DFT results

We ran HSE06 on RbMg(SO4)2 in #147 and found that its calculated band gap is 0.00 eV.

When SrMnZrN3 in #11 is calculated with HSE06, the calculated band gap is 1.21 eV.